Computed values

With the study of doping limits (r2SCAN+rVV10, against HSE06's band edges), we obtain for Ba2YAg5S6 in No. 12 a depth of the n-type pinning level below the bottom of the conduction band of 1.049 eV and a p-type Fermi-level pinning energy above the valence-band maximum of -0.02 eV.
Calculations on Tl2SrTe2 in R-3m with the study of doping limits (r2SCAN+rVV10, against HSE06's band edges) yield a depth of the n-type pinning level below the bottom of the conduction band of 1.11 eV, a p-type Fermi-level pinning energy above the valence-band maximum of -0.96 eV and a lower of the two doping limits, each measured into the gap from its band edge of -0.96 eV.
With the study of doping limits (r2SCAN, against HSE06's band edges), we obtain for Sr2TmTaO6 in No. 14 a depth of the n-type pinning level below the bottom of the conduction band of 0.37 eV and a p-type Fermi-level pinning energy above the valence-band maximum of 1.52 eV.
With the study of doping limits (r2SCAN, against HSE06's band edges), we obtain for Ag3NSeO3 in No. 161 a depth of the n-type pinning level below the bottom of the conduction band of 1.34 eV and a p-type Fermi-level pinning energy above the valence-band maximum of 2.10 eV.
With the study of doping limits (r2SCAN, against HSE06's band edges), we obtain for CeSn3O8 in No. 71 a depth of the n-type pinning level below the bottom of the conduction band of -1.36 eV.
Calculations on ordered CdSiAs0.5P1.5 in No. 5 with the study of doping limits (r2SCAN, against HSE06's band edges) yield a depth of the n-type pinning level below the bottom of the conduction band of 0.01 eV and a p-type Fermi-level pinning energy above the valence-band maximum of -0.04 eV.
With the study of doping limits (r2SCAN, against HSE06's band edges), we obtain for β-HgS a depth of the n-type pinning level below the bottom of the conduction band of -1.11 eV and a p-type Fermi-level pinning energy above the valence-band maximum of 0.16 eV.
Calculations on Zn2InSbO6 in No. 146 with the study of doping limits (r2SCAN, against HSE06's band edges) yield a depth of the n-type pinning level below the bottom of the conduction band of -0.31 eV, a p-type Fermi-level pinning energy above the valence-band maximum of 1.99 eV and a lower of the two doping limits, each measured into the gap from its band edge of -0.31 eV.